Calculated properties

With HSE06 hybrid DFT, we obtain for CsRbCa2AsSb in P4mm (remark: doubtful: it includes the strain energy of another functional's geometry) a ΔE_mix vs. P4mm Cs2Ca2AsSb and P4mm Rb2Ca2AsSb of 2.428 meV atom⁻¹.